With MS2, we obtain for MgScZr (I4mm, tetragonal) a volume of 23 Å³/atom.
Calculations on C₁₄N₂H₆TeSe (P1, triclinic) with rVV10 (remark: doubtful: the cell isn't fully relaxed) yield a mean electron effective mass of 0.43 m_e.
With HSE06, we obtain for BaSrZrTiO₆ (F4̄3m, cubic) (+1.5% uniaxial strain along [001]) a calculated band gap of 3.8 eV.
With PBEsol, we obtain for Pb₂FeNbO₆ (Fm3̄m, cubic) (remark: not the ground state) a density of states within about 0.2 eV of the Fermi level of 0.201 states/eV per atom, a spin polarisation near the Fermi level of 12.44 % and a largest spin moment on one atom of 3.893 μB. When PbFe0.5Nb0.5O3 (alloy, rhombohedral perovskite, R3) is measured, the ordered moment is 2.55 μB (polycrystal, for Fe, 4.2 K, neutron diffraction).
With HSE06, we obtain for SrMgYTaO₆ (F4̄3m, cubic) (on the lattice of BaMgYTaO6) a mean electron effective mass of 1.00 m_e.
Calculations on YScTaNbO₈ (P2, monoclinic) (+3% uniaxial strain along [100]) with PBEsol yield an energy relative to the unstrained cell of 5.859 meV/atom and a uniaxial stress, positive in tension of 5.653 GPa.
Calculations on CoPd2Pt4 (R3m) with EAM (force field) yield a lowest optical phonon at the zone centre (negative if imaginary) of 35.21 cm⁻¹.
Calculations on FePd₆Pt (P4/mmm, tetragonal) with r2SCAN yield a net magnetic moment of 0.7 μB/atom.
With PBEsol+D3(BJ), we obtain for Ag2ZnGa2S5 (Cm) (-1% biaxial strain in the (001) plane) a calculated band gap of 0.5 eV.
Calculations on CS₂ (carbon bisulfide) (Pnma, orthorhombic) (at 1.5 GPa) with r2SCAN0 yield a calculated band gap of 4.2 eV.
Calculations on CuSnSb₂ (I4̄2d, tetragonal) (at 3 GPa) with r2SCAN yield a volume of 28 Å³/atom.
Calculations on GdCoAl5 (P4/mmm) with PBEsol yield a density of states within about 0.2 eV of the Fermi level of 0.305 states/eV per atom, a spin polarisation near the Fermi level of -11.25 %, a shear modulus (Hill average) of 74.49 GPa, a Young's modulus (Hill average) of 178.3 GPa, an elastic constant C11 of 205.0 GPa and an elastic constant C12 of 43.11 GPa.
With PET-OMat-S (machine-learned potential), we obtain for CoPt₄Zn (P4/mmm, tetragonal) (remark: without LO-TO splitting) a highest zone-center phonon frequency of 232 cm-1.
Calculations on β-Mn-type Mo₃Al₂C with r2SCAN yield a lattice constant a of 6.857 Å, a density of 7.290 g/cm³, a mean distance to the nearest neighbour of 2.285 Å and a shortest distance from Al to its first shell of neighbours of 2.552 Å. In the lab, it shows a = 6.865 Å (β-Mn type, cubic, nominal composition).
Calculations on Ag₃AsO₃ (R3c, rhombohedral) (+1.5% biaxial strain in the (0001) plane, other dimensions held) with PBEsol yield a calculated smallest direct gap of 2.122 eV.
Calculations on C₂₆H₁₀N₄ (P1̄, triclinic) (at 8 GPa) with rVV10 (remark: doubtful: the cell isn't fully relaxed; without LO-TO splitting) yield a highest zone-center phonon frequency of 3202 cm-1.
Calculations on Ga4Al4TeSe7 (P3m1) (+0.75% biaxial strain in the (0001) plane) with r2SCAN+D3(BJ) yield a volume of 26 Å³/atom.
Calculations on BaSrHgPb (F4̄3m, cubic) with r2SCAN yield a calculated band gap of 0.2 eV.
With PBEsol+DMFT, we obtain for Ti₃MoCo₂Si₂Ge (Pm, monoclinic) a largest lasting moment of a d shell in the paramagnet of 0.191 μB, a largest instantaneous moment of a d shell of 1.709 μB and a mass enhancement of the quasiparticles of 1.294.
Calculations on TiNi₂Pt (P4/mmm, tetragonal) (+3% biaxial strain in the (001) plane, other dimensions held) with optB88-vdW (remark: doubtful: the average over energy may be far from the value at the Fermi level itself, and can even change the other way) yield a density of states within about 0.2 eV of the Fermi level of 0.557 states/eV per atom.
Calculations on ScInGa₂O₆ (Imm2, orthorhombic) with PBEsol yield a calculated smallest direct gap of 2.398 eV.
With r2SCAN+D3(BJ), we obtain for CBrN (I4mm, tetragonal) (remark: doubtful) a volume of 26 Å³/atom.
With r2SCAN, we obtain for ZrTiPt2Si2 (P-4m2) a bulk modulus of 173 GPa.
Calculations on Cu₃AuAg₆ (C2, monoclinic) with r2SCAN yield a volume of 16 Å³/atom.
Calculations on CaZnAs (C2/m, monoclinic) with PBEsol+D3 yield a hole mass (harmonic mean over directions) of 0.727 m_e, a shear modulus (Hill average) of 28.44 GPa, a Young's modulus (Hill average) of 74.35 GPa, a Poisson's ratio (Hill average) of 0.307 and a longitudinal speed of sound in a polycrystal of 4.675 km/s.
With r2SCAN, we obtain for Cs₂RbRhO₆ (Fm3̄m, cubic) a volume of 19 Å³/atom.
Calculations on Ta2AsP (Imm2) (Imm2 order with 17% unlike pairs) with LDA yield a density of states within about 0.4 eV of the Fermi level of 0.205 states/eV per atom.
Calculations on C (C2/m) (-0.5% uniaxial strain along [100]) with r2SCAN yield a hole mass (harmonic mean over directions) of 0.492 m_e, an energy relative to the unstrained cell of 0.599 meV/atom and a uniaxial stress, positive in tension of -5.865 GPa. In the lab, unstrained C (diamond, Fd-3m) shows a hole mass of 0.75 m_e (298 K).
With MACE-MPA-0 (machine-learned potential), we obtain for Lu₆Al₂O (Fm3̄m, cubic) a lowest optical phonon at the zone centre (negative if imaginary) of 27.20 cm⁻¹.
Calculations on TiTaRe₄ (F4̄3m, cubic) with SevenNet-0 (machine-learned potential) yield a bulk modulus of 297 GPa.
Calculations on FeCoSi (P3m1) (-1% biaxial strain in the (11-20) plane) with PBEsol yield a density of states within about 0.2 eV of the Fermi level of 0.701 states/eV per atom, a spin polarisation near the Fermi level of -24.81 %, a largest spin moment on one atom of 2.570 μB and a mean in-plane stress, positive in tension of -4.503 GPa.
Calculations on LaAu2CdGa2 (P-3m1) with PET-OMat-S (machine-learned potential) (remark: without LO-TO splitting) yield a highest zone-center phonon frequency of 171 cm-1.